Calculated properties

| Compound | System | Method | Remark | Result |
|---|---|---|---|---|
| near-interface oxygen vacancy in a-Al2O3/a-InGa3Zn2O8 | 3.9 Å into the amorphous InGa3Zn2O8 from interface 2, at a site bonded to 2 Ga + 1 Zn | HSE06 | one site in one model; the glass itself may hold the carrier; a lower structure may be missing; this method missed its lab check | (+2/0) charge transition level above the VBM of amorphous InGa3Zn2O8 2.62 eV; depth of the (+2/0) defect level below the conduction band edge of amorphous InGa3Zn2O8 0.24 eV; (+2/0) charge transition level above the VBM of amorphous Al2O3 2.22 eV; depth of the (+2/0) defect level below the conduction band edge of amorphous Al2O3 3.22 eV |
| O vacancy with added H near the amorphous HfO2/amorphous InGa3Zn2O8 interface | 1.4 Å into the amorphous InGa3Zn2O8 from interface 1 | HISS | one site in one model; a metastable level in HSE06; the passivant doesn't stay bonded at the defect; includes a wider rearrangement of the stack; the same calculation in HSE06 missed its lab check | (+2/+1) charge transition level above the VBM of amorphous InGa3Zn2O8 2.73 eV |